DFT results

* Cu2HgGeTeSe3 (Cm), (010) surface: RPBE ΔE_H (RPBE) 0.51 eV